Calculated properties

## orthorhombic TlCdPuTe3 [Cmcm]
r2SCAN+rVV10 results
magnetic moment per atom: 0.83 Bohr magnetons per atom

## trigonal CdNiRhF6 [P-31c]
r2SCAN+U results
electron effective mass m*: 4.10 mₑ

## monoclinic CsYMgSe3 [P21/m]
r2SCAN+rVV10 results
heat of formation: -1.82 eV per atom

## cubic TiFeRuSi [F-43m]
r2SCAN results
heat of formation: -0.71 eV per atom

## tetragonal Y2Au3Al4Ge [P-4m2]
r2SCAN results
average volume of yttrium atoms by Bader partitioning: 16.6 Å3
average volume of gold atoms by Bader partitioning: 34.0 Å3
average volume of aluminum atoms by Bader partitioning: 8.4 Å3
average volume of germanium atoms by Bader partitioning: 25.0 Å3

## tetragonal Ba2CaCu2CdO6 [P4/mmm]
r2SCAN results
energy separation to the next valence band of the same spin: 0.00 eV

## orthorhombic CsAgCmSe3 [Cmcm]
r2SCAN+rVV10 results
theoretical Eg^SOC: 0.00 eV

## triclinic Ca2Co3O8 [P-1]
r2SCAN+U results
bulk modulus B0: 148 GPa

## monoclinic Sc6Se5S [C2/m]
r2SCAN results
volume-normalized absorption cross section of a small nanosphere in water (400–700 nm): 30 μm²/μm³
volume-normalized absorption cross section of a small nanosphere in water (700–1350 nm): 6.7 μm²/μm³

## Ca3Mg7Pt4 [C2/m]
r2SCAN results
unscreened Drude ħω_p: 3.93 eV
lowest principal unscreened plasma frequency: 3.46 eV
lowest-energy plasmon: 9.88 eV
Q_LSP (−ε′/ε″) at 633 nm: 0.89
percentage of solar radiation absorbed by an opaque slab: 30 %
luminous transmittance T_lum for a 10 nm thin film: 33 %

## tetragonal Ga2TeS4 [I4/m]
HSE06 results
theoretical smallest direct gap: 3.03 eV
theoretical Eg^SOC: 2.60 eV
theoretical min. direct gap (incl. SOC): 2.91 eV

## tetragonal NbV4W5 [P4/mmm]
r2SCAN results
electronic density of states at the Fermi level N(EF): 0.78 per eV per atom

## triclinic MgMnV(PO4)2F2 [P-1]
r2SCAN+U results
zz component of the Mg electric-field-gradient tensor in its principal axis system: 1.44 ×10²¹ V/m²
EFG asymmetry parameter η at the Mg site: 0.19
Mg quadrupolar coupling magnitude: 6.92 MHz
position of the highest-frequency peak in the magnesium NQR spectrum: 2.06 MHz
zz component of the Mn electric-field-gradient tensor in its principal axis system: 5.98 ×10²¹ V/m²
EFG asymmetry parameter η at the Mn site: 0.21

## tetragonal Co2PaUO8 [I-4m2]
r2SCAN+U results
nearest-neighbour Co–O distance: 1.84 Å
nearest-neighbour U–O distance: 2.06 Å
nearest-neighbour Pa–O distance: 2.15 Å

## monoclinic Li4CoHfO6 [C2]
r2SCAN+U shifted to the HSE06 gap results
RI (λ = 589 nm, ⊥ ab plane): 2.21
n (λ = 589 nm, E at 40° to b): 2.34
refractive index n at 40° from [100] (λ = 589 nm): 2.34

## tetragonal Mg8In [I4/mmm]
r2SCAN results
average net Bader charge per Mg atom: 0.41 e
average net Bader charge per In atom: -3.28 e

## orthorhombic Fe2Co3Si [Cmmm]
r2SCAN results
plasma frequency ωp: 5.22 eV
root mean square (RMS) electron velocity on the Fermi surface: 6.37 ×10⁵ m/s
figure of merit ρ0λ: 14.0 ×10⁻¹⁶ Ω m²
lowest free-carrier plasma energy: 5.20 eV
maximum plasma frequency: 5.23 eV
ρλ product along the best axis: 12.4 ×10⁻¹⁶ Ω m²

## tetragonal CsZnIn2Br5 [I4/mcm]
r2SCAN+rVV10 results
heat of formation: -1.15 eV per atom

## YScCuGa [F-43m]
r2SCAN results
atomic volume: 19.9 Å^3/atom

## trigonal Li2Tl3NpF9 [P-3m1]
r2SCAN results
absolute local spin moment on Np including SOC: 2.45 μB
total spin magnetization with SOC: 2.87 μB per formula unit

## tetragonal YMgGa2 [P4/mmm]
r2SCAN results
ε2 at 0.5 eV excluding the intraband (Drude) term: 25
ε2 at 0.75 eV excluding the intraband (Drude) term: 22
ε2 at 1 eV excluding the intraband (Drude) term: 19
ε2 at 1.25 eV excluding the intraband (Drude) term: 20
ε2 at 1.5 eV excluding the intraband (Drude) term: 33
ε2 at 2 eV excluding the intraband (Drude) term: 35

## cubic In3S4 [Fd-3m]
r2SCAN results
indium 5s density of states at the Fermi energy per eV per indium atom: 0.31
indium 5p density of states at the Fermi energy per eV per indium atom: 0.12
sulfur 3p density of states at the Fermi energy per eV per sulfur atom: 0.16

## monoclinic Co3Mn5O16 [Cm]
r2SCAN+U results
atomic volume: 9.8 Å^3/atom

## C16H15NO5 [P21]
r2SCAN+rVV10 results
N 2p orbital occupancy per atom: 3.1
N 2p-band center vs. VBM (occupied states): -5.63 eV

## GaPSe4 [P-42c]
r2SCAN+rVV10 results
effective mass of conduction electrons within the a–b plane: 0.85 mₑ
electron effective mass along [001]: 0.63 mₑ

## orthorhombic LiTl2ZnCl5 [Cmc21]
r2SCAN+rVV10 results
heat of formation: -1.48 eV per atom

## hexagonal SrCu6Ga4 [P-6m2]
r2SCAN results
real permittivity ε′ at 633 nm: -14
imaginary part of the dielectric constant at a wavelength of 633 nm: 13

## orthorhombic GaNpBr4 [Imma]
r2SCAN+rVV10 results
atomic volume: 36.8 Å^3/atom

## Ca4Se3S [P2/c]
r2SCAN+rVV10 results
44 component of the elastic stiffness tensor in Voigt notation: 46.1 GPa
55 component of the elastic stiffness tensor in Voigt notation: 46.2 GPa
66 component of the elastic stiffness tensor in Voigt notation: 38.7 GPa
15 component of the elastic stiffness tensor in Voigt notation: -10.7 GPa
25 component of the elastic stiffness tensor in Voigt notation: 10.6 GPa
35 component of the elastic stiffness tensor in Voigt notation: 0.0 GPa

## Rb2AgPSe4 [P-1]
r2SCAN+rVV10 results
Se 4p-band center vs. VBM (occupied states): -2.11 eV

## tetragonal Sr2Ag3In4Ge [P-4m2]
r2SCAN results
CIE 1976 lightness: 80
CIELAB red-green coordinate a*: 2
b* value: 4
colour coordinate C* (CIELAB): 5

## monoclinic ScMn2Pt3 [C2/m]
r2SCAN results
atomic volume: 15.9 Å^3/atom